DFT results

[DFT-LDA] ilmenite-type magnesium metagermanate in R-3, uniaxial [11-20] strain of +1.5%: energy relative to the unstrained cell = 1.900 meV/atom, uniaxial stress, positive in tension = 4.549 GPa